formula & symmetry & case & measured & method & electron affinity [eV] \\
\hline
W3Mo2S10 & - & sheet & - & HSE12s & 4.06 \\
Cs2GeBr6 & Fm-3m & (110) surface, 15.1 Å film & - & HSE03 & 5.00 \\
SrHN & No. 107 & (110) face, thickness t = 15.9 Å & - & hybrid DFT (HSE06) & 0.98 \\
stannic sulfide & No. 166 & 2D sheet, 3 monolayers & SnS2 (P-3m1): electron affinity 4.2 eV & r2SCAN+D3(BJ) & 5.21 \\